Computed values

| formula | symmetry | theory | remark | energy of mixing from InGaAlSb3 and InGaAlAs3 in the Imm2 structure [meV/atom] |
|---|---|---|---|---|
| InGaAlSbAs2 | C2 | revPBE+D3(BJ) | doubtful: it includes the strain energy of another functional's geometry | 10.23 |